| compound | space group | system | theory | result |
|---|---|---|---|---|
| KTmZrSe4 | P2/c | - | r2SCAN+rVV10 | shear modulus 19 GPa; Young's modulus 47 GPa |
| Be18Hf18TiTe18 | Pmm2 | - | r2SCAN+rVV10 | density 8.41 g/cm³; energy above competing phases 30 meV/atom; cohesive energy 4.99 eV/atom; states at Fermi level 0.23 per eV per atom |
| eta-W3Co3C | - | - | DFT-r2SCAN | density 14.67 g/cm³; energy above competing phases 96 meV/atom; cohesive energy 6.48 eV/atom; states at Fermi level 0.74 per eV per atom |
| Cu2Ga2Al4TeS9 | P1 | - | DFT-r2SCAN | formation energy -0.9 eV/atom |
| MgGa2Te4 | I-4 | (211) surface plane | DFT-r2SCAN | surface energy 0.4 J/m2 |
| TlTiSbO6 | P312 | - | r2SCAN+rVV10 | volume 12 Å³/atom |
| Ca3LaH9 | P3m1 | - | DFT-r2SCAN | shear modulus 35 GPa; Young's modulus 85 GPa |
| Ba24Rh(BO3)8P7 | P-3m1 | (01-11) surface plane | DFT-r2SCAN | surface energy 0.7 J/m2 |
| Pt2GeSi | P21/m | - | DFT-PBEsol | volume 16 Å³/atom |
| Fe5Al4 | I4/mmm | - | DFT-r2SCAN | magnetic moment 1.4 μB/atom |
| PaCr4C4 | I4/m | neutral vacant carbon site (Va_C) | DFT-r2SCAN | change of the net moment by a vacancy 0.47 μB |
| AgCu2PtO4 | Pnnm | - | DFT-r2SCAN | formation energy -0.6 eV/atom |
| K2Mg(O2)2 | I-42d | - | DFT-r2SCAN | theoretical least direct gap 3.09 eV |
| MnFeCo2Ni2GaGe | P-4m2 | - | DFT-r2SCAN | largest atomic moment 3.63 μB; magnetisation 1.39 T; lead of parallel spins over the best other order 70 meV per magnetic atom |
| Al2VO4 | Imma | neutral vacant oxygen site (Va_O) | DFT-r2SCAN | change of the net moment by a vacancy 0.00 μB |
| Ba4Sr3IClF12 | P-6 | (21-30) surface plane | DFT-r2SCAN | surface energy 0.5 J/m2 |
| LiTaN2 | R-3m | - | DFT-r2SCAN | volume 10 Å³/atom |
| In3Se4 | R-3m | (0001) surface plane | r2SCAN+rVV10 | surface energy 0.1 J/m2 |
| Cd16S15 | I-43m | neutral vacant cadmium site (Va_Cd) | r2SCAN+rVV10 | change of the net moment by a vacancy 0.00 μB |
| NaBiO3 | R3c | - | DFT-HSE06 | theoretical least direct gap 1.41 eV |
| Cu7Al | Fm-3m | - | DFT-r2SCAN | shear modulus 56 GPa; Young's modulus 150 GPa |
| SbTe2F6 | P-1 | - | r2SCAN+rVV10 | energy of the cheapest swap of two unlike atoms 3.17 eV |
| Ge2Ta2O9 | C2/c | - | DFT-r2SCAN | volume 11 Å³/atom |
| Ba3Si2O5Br4 | P4212 | - | DFT-HSE06 | theoretical least direct gap 5.52 eV; theoretical band gap with spin-orbit coupling 5.49 eV |